Compound, System, Method, Remark, Thermochemical threshold energy at 0 K [eV]
gas-phase electron-impact dissociative ionization e + GeClBr → GeBr⁺ + Cl + 2e, -, PBE0-D3(BJ)//ωB97X-D3(BJ), not checked against measurements, 11.37
the gas-phase ion-pair formation e⁻ + ZnBr2 → ZnBr⁺ + Br⁻ + e⁻, -, r²SCAN-D4//ωB97X-D3(BJ), not checked against measurements, 9.39
the gas-phase dissociative electron attachment e⁻ + Ir(NO) → Ir⁻ + NO, -, ωB97M-V//ωB97X-D3(BJ), "not checked against measurements; unsure, as CCSD(T) disagrees; includes a large, rough spin-orbit shift", 0.79
gas-phase electron-impact dissociative ionization e + MnI(CO)₃ → Mn(CO)₃⁺ + I + 2e, -, r²SCAN-D4//ωB97X-D3(BJ), not checked against measurements; a ground state's spin is unsure, 10.40
gas-phase dissociative ionization e⁻ + Ti(NHMe)(OMe)3 → Ti(NHMe)(OMe)2⁺ + OCH3 + 2 e⁻, -, r²SCAN-D4//ωB97X-D3(BJ), not checked against measurements, 10.21
the gas-phase dissociative ionization e⁻ + BrCN → CBr⁺ + N + 2 e⁻, parent molecule: cyanogen bromide, CCSD(T)//ωB97X-D3(BJ), -, 16.57
formation of a rearranged AsH(CF₃)⁺ ion via e⁻ + AsH₂(CF₃) → AsH(CF₃)⁺ + H + 2e⁻ in the gas phase, -, B2GP-PLYP-D3(BJ)//ωB97X-D3(BJ), not checked against measurements, 11.82
reaction SeOCl(g) + e⁻ → SeO⁺(g) + Cl⁻(g) + e⁻, -, CCSD(T)//ωB97X-D3(BJ), not checked against measurements, 8.57
gas-phase dissociative ionization e⁻ + Rh(EtCp)(C2H4) → Rh(C2H4) + EtCp⁺ + 2 e⁻, -, B2GP-PLYP-D3(BJ)//ωB97X-D3(BJ), not checked against measurements; a ground state's spin is unsure, 11.39
gas-phase dissociative ionization e⁻ + InBr3(SMe2) → InBr2(SMe2)⁺ + Br + 2 e⁻, -, B2GP-PLYP-D3(BJ)//ωB97X-D3(BJ), not checked against measurements, 10.06
gas-phase dissociative electron attachment e⁻ + MoCpH → MoCp + H⁻, -, B2GP-PLYP-D3(BJ)//ωB97X-D3(BJ), not checked against measurements; a ground state's spin is unsure, 2.67
gas-phase dissociative electron attachment e⁻ + FeCpCl(CO)2 → FeCl(CO)2⁻ + Cp, -, ωB97M-V//ωB97X-D3(BJ), not checked against measurements; the double hybrid and the other functionals disagree; spin-contaminated, 0.81
the gas-phase dissociative electron attachment e⁻ + ClO2 → ClO + O⁻, -, PBE0-D3(BJ)//ωB97X-D3(BJ), not checked against measurements, 1.21
gas-phase dissociative ionization e⁻ + InH2(NEt2) → InH2⁺ + NEt2 + 2 e⁻, -, B2GP-PLYP-D3(BJ)//ωB97X-D3(BJ), not checked against measurements, 9.39
the gas-phase dissociative ionization e⁻ + CuCp(PMe3) → Cu(PMe3)⁺ + Cp + 2 e⁻, -, ωB97M-V//ωB97X-D3(BJ), not checked against measurements, 8.74
Br⁻ production by DEA to gas-phase GeH₂Br with GeH₂ as the neutral fragment, -, PBE0-D3(BJ)//ωB97X-D3(BJ), not checked against measurements, -0.66
the gas-phase dissociative ionization e⁻ + IrCl3(OH) → IrCl3 + OH⁺ + 2 e⁻, -, ωB97M-V//ωB97X-D3(BJ), not checked against measurements, 15.36
Cl⁺ fragment ion production via e⁻ + SiHF₂Cl → SiHF₂ + Cl⁺ + 2e⁻ in the gas phase, -, r²SCAN-D4//ωB97X-D3(BJ), not checked against measurements, 17.94
gas-phase dissociative ionization e⁻ + Y(MeCp) → Y + MeCp⁺ + 2 e⁻, -, PBE0-D3(BJ)//ωB97X-D3(BJ), not checked against measurements; a ground state's spin is unsure; an atom's spin-orbit lowering may be too small, 11.79
the gas-phase dissociative electron attachment e⁻ + Hf(NMe2)3(OEt) → Hf(NMe2)3⁻ + OEt, -, ωB97M-V//ωB97X-D3(BJ), not checked against measurements; a structure keeps a stray imaginary mode, 5.18
reaction ZnCl(O₂CH)(g) + e⁻ → Zn(O₂CH)⁺(g) + Cl⁻(g) + e⁻, -, CCSD(T)//ωB97X-D3(BJ), not checked against measurements, 9.18
gas-phase dissociative electron attachment e⁻ + Ag(CNMe) → Ag + CNMe⁻ (as loosely held pieces), CNMe: methyl isocyanide, CCSD(T)//ωB97X-D3(BJ), not checked against measurements, 0.45
gas-phase reaction e + W(CO)₅(NH₃) → NH₃⁺ + W(CO)₅ + 2e, -, PBE0-D3(BJ)//ωB97X-D3(BJ), not checked against measurements, 11.45
dissociative electron attachment to gas-phase B(NH₂) giving NH₂⁻ and B, -, CCSD(T)//ωB97X-D3(BJ), not checked against measurements, 4.78